| crystal | symmetry | theory | result |
|---|---|---|---|
| tetragonal MgTa3Ru4 | I4/mmm, tetragonal | r²SCAN | highest phonon energy ħω_max 42 meV |
| AgIn(SeO4)2 | C2/m | r²SCAN | vibrational free energy F_vib at T = 50 K 68 meV per atom; vibrational free energy F_vib at T = 100 K 65 meV per atom; vibrational free energy F_vib at T = 200 K 51 meV per atom; vibrational free energy F_vib at T = 298 K 30 meV per atom; vibrational free energy F_vib at T = 600 K -70 meV per atom; vibrational free energy F_vib at T = 1000 K -256 meV per atom |
| monoclinic CdC4N2H4Cl2 | C2/m, monoclinic | r²SCAN+rVV10 | cadmium phonon band centre 109 1/cm; carbon phonon band centre 853 1/cm; nitrogen phonon band centre 714 1/cm; hydrogen phonon band centre 1678 1/cm; chlorine phonon band centre 155 1/cm |
| tetragonal Sr3SnTe4 | P4/mmm, tetragonal | HSE | electronic dielectric constant 9.63; index of refraction (n) 3.10; Δn 0.662; sub-gap reflectivity R 0.263; electronic dipole polarizability 50.8 Å³ per formula unit |